At the PBEsol level, 2H-carborundum (initially wurtzite) shows an energy relative to the P63mc (form 1) phase of 3.11 meV/atom.